First-principles data

We ran r²SCAN on the (100) surface of zircon-type DyVO₄ and found that its surface energy is 0.66 J/m².
When NaAg3Ge2O6 (P1) is calculated with r²SCAN, the magnetic moment is 0.00 μB per atom.
When O3 Pb2 Tl2 (R3̄m, no. 166) is calculated with vdW-DF3-opt2, the volume is 20.3 Å³ per atom.
When B36 C1 Dy2 Si9 (Cm, no. 8) is calculated with r²SCAN, the formation energy is -0.23 eV per atom.